Simulation summary

rhombohedral Pt₄Pd [R-3m], +1.6% biaxial strain in the (0001) plane / DFT (PBE) / lattice constant a 2.842 Å / c 33.77 Å / density 18.71 g/cm³ / mean nearest-neighbour (NN) spacing 2.781 Å / shortest Pd–neighbor distance in the first coordination shell 2.776 Å / d_max from Pd to its first coordination shell 2.842 Å